crystal	symmetry	system	theory	mean outward shift of the defect site's first shell of neighbours [Å]	largest shift of a host atom [Å]
tetragonal Cu2NiPt	I4/mmm, tetragonal	neutral Ni-on-Cu antisite defect, 32-atom supercell	PBEsol	-0.010	0.020